First-principles data

Task: estimate the r²SCAN result for Zr2GeP3 (P-4m2, no. 115).
Answer: density 5.538 g/cm³, mean distance to the nearest neighbour 2.642 Å, lattice constant a 3.587 Å, lattice constant c 8.110 Å and mean distance from the P site to its first shell of neighbours 2.839 Å

Q: What does r²SCAN give for Cr2B (Fddd) (+1.5% uniaxial strain along [100])?
A: The energy relative to the unstrained cell is 3.225 meV/atom and the uniaxial stress, positive in tension is 7.563 GPa.

Q: What does r²SCAN give for ZnCdMg2S4 (P3m1, no. 156)?
A: The electron effective mass is 0.24 m_e.

Task: estimate the r²SCAN result for Al3Mo3NbTi (Pmm2, no. 25).
Answer: density of states within about 0.2 eV of the Fermi level 0.625 states/eV per atom

Task: estimate the rVV10 result for NbW2S6 (Cm).
Answer: formation energy -0.99 eV/atom

Q: What does r²SCAN give for Mn2MoN (R3m) (-1% biaxial strain in the (11-20) plane) (remark: doubtful)?
A: The volume is 11.2 Å³/atom.

Task: estimate the PET-OMat-S (machine-learned potential) result for NbNi6Si (P4/mmm) (remark: without LO-TO splitting).
Answer: highest zone-center phonon 295 cm-1

Task: estimate the RPA@PBEsol result for Na2LiMnH6 (P-3m1) (remark: doubtful: it includes the strain energy of another functional's geometry).
Answer: formation energy -0.17 eV/atom

Q: What does PBEsol give for Cs2PuO2F4 (C2/m)?
A: The largest spin moment on one atom is 2.232 μB.

Task: estimate the LDA result for TaNbWMo (P4222).
Answer: density of states within about 0.4 eV of the Fermi level 0.719 states/eV per atom

Task: estimate the SevenNet-0 (machine-learned potential) result for Hf2CoGe (P21/m) (remark: doubtful: it relaxed to a cell whose proportions differ from the given one's by over 8%).
Answer: shear modulus (Hill average) 27.50 GPa, Young's modulus (Hill average) 77.19 GPa, Poisson's ratio (Hill average) 0.403, longitudinal speed of sound in a polycrystal 3.824 km/s, transverse speed of sound in a polycrystal 1.539 km/s and elastic Debye temperature 200.0 K

Task: estimate the optB88-vdW result for BiF3 (Cmcm, no. 63).
Answer: theoretical band gap 4.73 eV

Q: What does r²SCAN give for Al5NAs2Bi2 (R3m) (on the lattice of Al5NAs2Sb2)?
A: The density of states within about 0.2 eV of the Fermi level is 0.163 states/eV per atom.

Task: estimate the r²SCAN result for beta-GaAgO2 (shear strain of +1.8% between the [001] and [010] directions).
Answer: median energy of the optical transitions 6.702 eV, energy relative to the unstrained cell 0.285 meV/atom and shear stress 0.377 GPa

Task: estimate the HISS result for AlGaRh2Fe2Ti2 (P-4m2, no. 115) (shear strain of +6.75% between the [100] and [001] directions).
Answer: energy relative to the unstrained cell 32.04 meV/atom and shear stress 11.96 GPa

Task: estimate the PBEsol+SOC result for CoTaBaO6 (P312, no. 149).
Answer: largest spin moment on one atom 1.229 μB and largest orbital moment on one atom, in size 0.034 μB

Q: What does SCAN give for CaHfPb2O6 (F-43m)?
A: The formation energy is -2.26 eV/atom.

Task: estimate the HSE06 result for AuPdHf (I4mm, no. 107) (remark: without LO-TO splitting).
Answer: highest zone-center phonon 170 cm-1

Task: estimate the evGW0@r2SCAN result for ZnSnS2 (P6_3mc, no. 186).
Answer: theoretical band gap 1.78 eV

Task: estimate the SevenNet-l3i5 (machine-learned potential) result for SnFe6Si (R-3m, no. 166) (remark: without LO-TO splitting).
Answer: highest zone-center phonon 341 cm-1

Q: What does HSEsol give for Sn2ZrS6 (P-31m, no. 162)?
A: The theoretical band gap is 1.33 eV.

Q: What does Hartree-Fock give for Ta2AgNaN4 (P1, no. 1) (at 2 GPa)?
A: The theoretical smallest direct gap is 9.479 eV.

Q: What does LDA+U give for AgNCO (Cm, no. 8)?
A: The hole mass (harmonic mean over directions) is 1.620 m_e.

Task: estimate the SevenNet-l3i5 (machine-learned potential) result for TiAg2BaTeS2Se (P1, no. 1) (remark: without LO-TO splitting).
Answer: highest zone-center phonon 399 cm-1